First-principles data

Crystal	Case	Theory	Remark	P_min (q = -1, EF at VBM), lowest principal value of the elastic dipole tensor Pij (P > 0 for expansion) [eV]	Second-largest principal value of the elastic dipole tensor Pij at q = -1 with the Fermi level at the valence band edge (positive sign for expansion) [eV]	Maximum principal elastic dipole, charge -1, EF − E_VBM = 0 (positive for expansion) [eV]
alpha-aluminum oxide	Hf–O complex (Hf_Al–O_i), in its lowest form at each charge	HSE06	not checked against measurements	18.4	32.5	38.0
m-zirconium dioxide	Ga–vacancy complex (GaZr–VO), in its lowest form at each charge	r²SCAN	not checked against measurements	-7.8	-1.1	1.2